Simulation summary

r2SCAN+rVV10 gives the reaction EtI → I* + C2H5* (EtI = iodoethane) on a-Al₂O₃ (7.2 OH/nm²) (1.11 nm² cell) (remark: one patch of a glass that a learned potential made; other bonds change too; the slab has a lower form) a Bader net atomic charge of the reacting Al at the saddle point of 2.58 e, a Bader net atomic charge of the reacting O at the saddle point of -1.28 e, a Bader net atomic charge of the reacting C at the saddle point of 0.07 e and a Bader net atomic charge of the reacting I at the saddle point of -0.57 e.